Calculated properties

1. wurtzite beryllium telluride in P6_3mc, (21-30) slab: r²SCAN+rVV10 surface energy 0.55 J/m²
2. Mn3Fe in Pm-3n: r²SCAN density 6.91 g/cm³, energy above competing phases 145 meV/atom, cohesive energy 3.44 eV/atom, states at Fermi level 0.79 per eV per atom
3. Zr3BeB5 in Amm2: r²SCAN formation energy -0.93 eV per atom
4. hexagonal Laves phase MgCo2: r²SCAN formation energy 0.02 eV per atom